DFT results

PBE gives Ge2 Mo1 Si2 W1 [I41md, No. 109] (remark: doubtful: it includes the strain energy of another functional's geometry) an energy of mixing from WGeSi and MoGeSi in the I4mm structure of -0.808 meV/atom.